DFT results

We ran DFT (r2SCAN) on orthorhombic CaCuZn (Pnma, #62) and found that its bulk modulus is 57 GPa. When rhombohedral BaPt2In (R-3m, #166) is calculated with DFT (r2SCAN), the bulk modulus is 64 GPa.